Simulation summary

Formula & Space group & Method & Cell volume per atom [Å3/atom] \\
\hline
LaAlSe$_{3}$ & I$\bar{4}$m2, no. 119 & PBE+D3(BJ) & 29 \\